First-principles data

optB88-vdW//rev-vdW-DF2 gives surface-bound Rh(CH3C(CH2)CH3)(PF3)2 on RhAl(110) with mixed aluminum–rhodium termination (remark: the same calculation in rev-vdW-DF2 missed its lab check; a bond is so stretched that an adsorbate may be little more than its pieces; some starts fell apart, so it may be short-lived) a formation energy with Rh(s), CH4(g), HF(g), PH3(g) and H2(g) as reference species of -2.91 eV.

rev-vdW-DF2 gives Co(CO) adsorbed on Co/Si-terminated CoSi(100) precovered with 13.7 Si per nm² (1.17 nm² cell) (remark: this method missed its lab check on clean surfaces) a formation energy w.r.t. Co(s) + CH4(g) + H2O(g) + H2(g) of 0.68 eV and a change in adsorption energy relative to the clean surface (positive = weaker binding) of -1.02 eV.